r²SCAN run on Sr4AgHgSnSb [P4/mmm, no. 123] finished: bulk elastic modulus = 35 GPa